First-principles data

## La3Pd4Ga4 (space group Immm)
DFT (PBEsol) results
DOS within ~0.4 eV of EF: 0.750 states/eV per atom

## Mo2Se3Te (space group Pm, no. 6)
rVV10 results
DOS within ~0.4 eV of EF: 0.340 states/eV per atom

## Bi3RuMn2O9 (space group C2/m)
DFT (r2SCAN) results
DOS within ~0.4 eV of EF: 0.247 states/eV per atom
spin polarisation near the Fermi level: -5.22 %
maximum local spin moment: 3.788 μB

## VW3Se8 (space group Pmm2, no. 25)
GFN1-xTB (tight binding) results
DOS within ~0.4 eV of EF: 0.421 states/eV per atom

## Cu5In2 (space group Cccm, no. 66)
DFT (PBEsol) results
DOS within ~0.4 eV of EF: 0.316 states/eV per atom

## ZrTi3B2 (space group P-1, no. 2), +1.5% biaxial strain in the (100) plane
hybrid DFT (HSE06) results
DOS within ~0.4 eV of EF: 0.453 states/eV per atom
elastic strain energy: 6.955 meV per atom
average in-plane stress (σxx + σyy)/2 (tensile > 0): 5.159 GPa

## ZrSeTe (space group P21/m, no. 11)
rev-vdW-DF2 results
remark: doubtful: it relaxed to a cell whose proportions differ from the given one's by over 8%
DOS within ~0.4 eV of EF: 0.244 states/eV per atom
energy per atom referenced to the C2/m atomic arrangement: 6.314 meV per atom

## pyrochlore Lu2V2O7 (space group Fd-3m, no. 227), at 8 GPa
DFT (r2SCAN) results
remark: doubtful: the average over energy may be far from the value at the Fermi level itself, and can even change the other way
DOS within ~0.4 eV of EF: 0.225 states/eV per atom

## BaLuP2O8 (space group P-3m1, no. 164), +2% biaxial strain in the (0001) plane, other dimensions held
BEEF-vdW results
DOS within ~0.4 eV of EF: 0.857 states/eV per atom
elastic strain energy: 5.982 meV per atom
average in-plane stress (σxx + σyy)/2 (tensile > 0): 3.109 GPa

## Pt2NiPdS8 (space group P-1, no. 2)
hybrid DFT (HSE06) results
DOS within ~0.4 eV of EF: 0.111 states/eV per atom

## Pb2VMo2Se10 (space group P-3m1, no. 164)
hybrid DFT (HSE06) results
DOS within ~0.4 eV of EF: 0.465 states/eV per atom
spin polarisation near the Fermi level: 20.09 %
maximum local spin moment: 1.796 μB

## Ni2PdAuSn2 (space group P4/nmm, no. 129)
rMS-RPBEl results
DOS within ~0.4 eV of EF: 0.582 states/eV per atom

## CoAuCuBi3 (space group P-3m1, no. 164), at 3 GPa
DFT (PBEsol) results
DOS within ~0.4 eV of EF: 0.618 states/eV per atom

## NiPdAuZn3 (space group I4/mmm), -1.5% biaxial strain in the (110) plane
DFT (r2SCAN) results
DOS within ~0.4 eV of EF: 0.313 states/eV per atom
elastic strain energy: 2.742 meV per atom
average in-plane stress (σxx + σyy)/2 (tensile > 0): -2.054 GPa

## Mn2FePtNi4Pd4 (space group P1)
hybrid DFT (HSE06) results
DOS within ~0.4 eV of EF: 0.277 states/eV per atom
spin polarisation near the Fermi level: -10.27 %
maximum local spin moment: 4.364 μB

## Hf3TiSe8 (space group R-3m), at 6 GPa
rev-vdW-DF2 results
DOS within ~0.4 eV of EF: 0.214 states/eV per atom

## Zr4HfAlN6 (space group C2/m), -1% biaxial strain in the (001) plane
DFT (PBEsol) results
DOS within ~0.4 eV of EF: 0.280 states/eV per atom
elastic strain energy: 3.133 meV per atom
average in-plane stress (σxx + σyy)/2 (tensile > 0): -3.968 GPa

## Mn8Co10NiPd (space group I4/mmm, no. 139), +2.4% biaxial strain in the (001) plane
DFT (r2SCAN) results
DOS within ~0.4 eV of EF: 0.896 states/eV per atom
spin polarisation near the Fermi level: 18.67 %
maximum local spin moment: 3.026 μB

## TaMo2 (space group P63/mmc, no. 194), on the lattice of TaCr2
DFT (r2SCAN) results
DOS within ~0.4 eV of EF: 0.841 states/eV per atom

## Co2N (space group Pbcn, no. 60)
hybrid DFT (HSE06) results
DOS within ~0.4 eV of EF: 0.464 states/eV per atom

## In3Al3P5Sb (space group P3m1, no. 156), +3% biaxial strain in the (10-10) plane
TM results
DOS within ~0.4 eV of EF: 0.103 states/eV per atom

## Cu2Sn2Te3 (space group P21/c, no. 14), at 4 GPa
DFT (PBEsol) results
DOS within ~0.4 eV of EF: 0.323 states/eV per atom

## Ni4Mo3WS16 (space group C2, no. 5)
BEEF-vdW results
DOS within ~0.4 eV of EF: 0.631 states/eV per atom

## SnPtNi6 (space group P4/mmm, no. 123)
DFT (PBEsol) results
DOS within ~0.4 eV of EF: 1.243 states/eV per atom
spin polarisation near the Fermi level: -26.92 %
maximum local spin moment: 0.667 μB